1. amorphous HfO2 film with TiN(001) top and bottom electrodes, interface no. 2: r²SCAN (remark: one small model of the interface; the same calculation in HSE06 failed its lab check) barrier for electron emission from the metal Fermi level to the oxide conduction band edge 0.75 eV
2. wurtzite GaN alloyed with Er at 16.7% of the cation sites, zero stress, single Ga40Er8N48 SQS, monodomain state: LDA (remark: not checked against measurements) elastic stiffness coefficient c11 (Voigt notation) 296 GPa, elastic stiffness coefficient c12 (Voigt notation) 138 GPa, elastic stiffness coefficient c13 (Voigt notation) 119 GPa, elastic stiffness coefficient c33 (Voigt notation) 290 GPa, elastic stiffness coefficient c44 (Voigt notation) 77 GPa
3. polar orthorhombic (Pca21) ZrO2 with Mg on 3.12% of the cation sites and compensating vacancies on 1.56% of the O sites, (111) film at +3% biaxial strain, one quasi-random Zr31MgO63 cell, single domain, axis 1 the long one and 3 along the polarization as counted from fluorite: r2SCAN+rVV10 (remark: not checked against measurements; the polar phase is strongly distorted) elastic stiffness coefficient c11 (Voigt notation) 217 GPa, elastic stiffness coefficient c22 (Voigt notation) 353 GPa, elastic stiffness coefficient c33 (Voigt notation) 367 GPa, elastic stiffness coefficient c23 (Voigt notation) 107 GPa, elastic stiffness coefficient c13 (Voigt notation) 54 GPa, elastic stiffness coefficient c12 (Voigt notation) 75 GPa
4. transition state of the gas-phase reaction CoCp(CO)2 + C6H5OH → Co(OC6H5)(CO)2 + CpH, singlet path; second reactant: a molecular model of a phenolic hydroxyl; surface modeled: an oxidised carbon mask, or a resist: ωB97X-D3(BJ) Co-C distance (breaking bond) 2.26 Å, Mayer bond order of the breaking Co–C bond 0.65, H-O distance (breaking bond) 1.32 Å, Mayer bond order of the breaking H–O bond 0.29, interatomic distance R(Co-O) of the incipient bond 1.90 Å, Mayer bond order (MBO) of the Co–O bond being formed 0.50
5. amorphous SiO2 with 4.1 OH per nm², reaction benzaldehyde → C7H6O* (in which the surface's O-Si bond parts), 1.45 nm² cell: r2SCAN+rVV10 (remark: one patch of a glass that a learned potential made; the slab has a lower form) d(C–O) of the new bond in the product 1.40 Å, d(O–Si) of the new bond in the product 1.64 Å
6. gaseous SbH2(NHMe), name: dihydrido(methylamido)antimony: ωB97M-V//ωB97X-D3(BJ) (remark: not checked against measurements; the ion is at best metastable) adiabatic EA -0.35 eV, E(neutral) − E(anion) at the anion's equilibrium geometry 0.74 eV
7. model Ru native oxide: disordered RuO2 overlayer on Ru(0001), 3.8 OH per nm², reaction Ru(tmm)(CO)3 → Ru(tmm)(CO)2* + CO (Ru(tmm)(CO)3 = tricarbonyl(trimethylenemethane)ruthenium) at a full inhibitor layer of acetic acid (bound by AcOH + OH* → C2H3O2* + H2O; 3.8 per nm²), 10 Pa gas pressure, 1.57 nm² cell: transition-state theory on optB88-vdW//r2SCAN+rVV10 (remark: not checked against measurements; from a constrained structure, not a true saddle; its electronic state is in doubt; one patch of a glass that a learned potential made; the true top may be higher; with estimated vibrations) activation energy of the reaction from the adsorbed state, from the local Arrhenius slope at 250 °C 1.71 eV, log10 of the first-order rate constant for reaction of the adsorbed species, in s⁻¹, at 250 °C -4.0, log10 of the fraction of impinging molecules that react at 250 °C -12.9
8. Cl adsorbed on clean Mo(110), coverage 4.8 nm⁻², 0.84 nm² surface cell: RPBE//r2SCAN+rVV10 (remark: r2SCAN+rVV10 missed its lab check on level shifts) E_vac − EF 4.33 eV, change in work function from the unmodified surface -0.05 eV
9. gas-phase reaction MoOF4 + cyclo[OSiH2OSiH2] → MoO(OSiH2OSiH2F)F3, second reactant: a molecular model of a siloxane ring of two Si; surface modeled: silica: ωB97M-V//ωB97X-D3(BJ) (remark: not checked against measurements) Δ‡H at 298 K (singlet PES, referenced to separated reactants) -32.4 kJ/mol
10. calcium fluoride (Fm-3m, No. 225), molybdenum in an interstitial position (Mo(i)): HSE06 (remark: this charge state isn't settled) shortest Mo–F separation, defect charge -1 2.26 Å, shortest Mo–F separation, defect charge -2 2.29 Å
11. adsorbed NH on a fluorinated α-Al2O3 (0001) surface carrying 15.3 bridging F atoms per nm², intact molecule, surface coverage 0.73 nm^-2: r2SCAN+rVV10 (remark: not checked against measurements; at best metastable, as a reacted form is lower in r2SCAN+rVV10) adsorption energy, negative when adsorption is favourable -0.11 eV
12. gas-phase protolytic ligand exchange between MoCl4 and (CH3)2NNH2 forming Mo(CH3N(CH3)NH)Cl3 and HCl: transition-state theory with Eckart tunneling on ωB97M-V//ωB97X-D3(BJ) (remark: this method missed its lab check on rates; overstated, as the saddle lies below the reactants) log₁₀[k∞(100 °C)/(cm³ molec⁻¹ s⁻¹)] -11.2, log₁₀[k∞(200 °C)/(cm³ molec⁻¹ s⁻¹)] -12.0, log₁₀[k∞(300 °C)/(cm³ molec⁻¹ s⁻¹)] -12.5, log₁₀[k∞(400 °C)/(cm³ molec⁻¹ s⁻¹)] -12.8
13. amorphous oxide of Ga and Zn in the atomic ratio 1:1, Ga atom (bonded to 4 O; 3.30 Å from the defect) (the lower in coupling of 2 such) at an O vacancy (charge 0; the missing O was bonded to 1 Ga and 3 Zn; nearest metals Zn at 1.5 Å, Ga at 1.7 Å, Zn at 1.8 Å, Zn at 2.5 Å and Ga at 3.3 Å): r²SCAN (remark: such values missed their lab check; a learned potential made the glass) gallium-71 quadrupolar coupling C_Q -20.0 MHz, electric-field-gradient (EFG) asymmetry η 0.32
14. non-crystalline In–Ga–Zn oxide with [In]:[Ga]:[Zn] = 10:1:1, O atom (bonded to 2 In and 1 Ga; 2.96 Å from the defect) at interstitial H (charge +1; as a hydroxyl; nearest metals Zn at 2.2 Å, In at 2.5 Å, In at 2.6 Å, In at 2.7 Å and In at 2.9 Å): r²SCAN (remark: not checked against measurements; a learned potential made the glass; without the cell's charged background, about 0.2 eV higher per unit of positive charge; with the core hole its sign may differ) O 1s binding energy shift without final-state effects, relative to the O average in the defect-free film -0.41 eV, initial-state O 1s core-level binding energy shift relative to the same atom in the defect-free structure 0.01 eV
15. gaseous TeCl(OiPr), name: chloro(isopropoxo)tellurium: PBE0-D3(BJ)//ωB97X-D3(BJ) (remark: not checked against measurements) vertical IP 8.26 eV, vertical electron affinity 0.47 eV, adiabatic EA 1.98 eV, E(neutral) − E(anion) at the anion's equilibrium geometry 3.19 eV
16. LaIr3 intermetallic (R-3m, No. 166), DFT-r2SCAN optimised crystal structure: HSE06 ballistic conductance per unit area across the (0001) plane 0.386 ×10¹⁵ S/m², ballistic conductance per unit area across the (10-10) plane 0.423 ×10¹⁵ S/m², ballistic conductance per unit area across the (11-20) plane 0.422 ×10¹⁵ S/m², ballistic conductance per unit area across the (10-11) plane 0.424 ×10¹⁵ S/m²
17. substitutional Hf_Zr defect at the (010) 180° domain wall of Pca2_1 ZrO2, tetragonal order retained and polar layers in registry across the DW, defect charge 0, site (0, 0, 0) of the nonpolar reference cell, 1 defect/54 Å² of DW: LDA on r2SCAN+rVV10 geometries (remark: not checked against measurements) Eb to the domain wall (positive if attractive) 0.004 eV, magnitude of the defect energy difference between the two domains 0.001 eV
18. diamond cubic silicon, hydrogen in an interstitial position adjacent to a substitutional gold dopant (H(i)–Au(Si)), charge 0, spin 1, about Cs symmetry, nucleus: Si with 4 Si at 2.36 Å, 5.97 Å from the atom with the most spin, mean of 2 alike: PBEsol on HSE06 geometries (remark: the ground state is unsure; the isotropic part lacks core polarization) ²⁹Si Fermi contact term -11.1 MHz, b(²⁹Si) (A∥ = a + 2b) -2.25 MHz
19. ScCo2Si2 (I4/mmm): r2SCAN + Boltzmann transport (remark: this method missed its lab check) λa at 295 K, electron mean free path from (ρλ)_a/ρph,a 9.50 nm, EMFP at 295 K, ∥ c (ρλ product / phonon-limited resistivity) 11.6 nm, current-weighted electron mean free path along the a axis at 295 K 10.8 nm, current-weighted average electronic mean free path in the c direction at 295 K 11.9 nm
20. non-crystalline In–Ga–Zn oxide with [In]:[Ga]:[Zn] = 3:1:1, O atom (bonded to 4 Zn; 3.07 Å from the defect) at an O vacancy holding one H (charge +1; as H on metal; the missing O was bonded to 1 In and 3 Zn; nearest metals In at 2.0 Å, Zn at 2.1 Å, Zn at 2.2 Å, Zn at 2.7 Å and Zn at 3.2 Å): r²SCAN (remark: such values missed their lab check; a learned potential made the glass; the sign means little, as η is near 1) ¹⁷O quadrupolar coupling constant C_Q -0.85 MHz, electric-field-gradient (EFG) asymmetry η 0.97
21. monoclinic hafnium oxide (P21/c, No. 14), interstitial oxygen adjacent to interstitial oxygen (O(i)–O(i)), charge +1, at a 3-fold site of O, C1 symmetry, local vibrational mode: the 2nd highest of 2: r²SCAN (remark: its lab check passed, but had no case like this) harmonic frequency 923 1/cm, vibrational frequency in the harmonic approximation with both oxygen atoms of the defect as oxygen-18 rather than oxygen-16 899 1/cm
22. gas-phase dissociation MoO2Cl2(py)⁺ (rearranged) → MoO2Cl2⁺ + pyridine, py: pyridine: ωB97M-V//ωB97X-D3(BJ) (remark: not checked against measurements) energy change on dissociation at 0 K 3.28 eV
23. the gas-phase dissociation InEt(hmds) → InEt + hmds, hmds: bis(trimethylsilyl)amido: B2GP-PLYP-D3(BJ)//ωB97X-D3(BJ) (remark: not checked against measurements) BDE at 0 K 2.22 eV
24. SiCl4 adsorbed on Si-terminated tetragonal WSi2(112): rev-vdW-DF2 ΔZPVE on adsorption 0.02 eV, net Bader charge of the adsorbate -0.04 e, work function change upon adsorption at one adsorbate per 1.24 nm² -0.09 eV, highest-frequency harmonic mode of the adsorbate 594 1/cm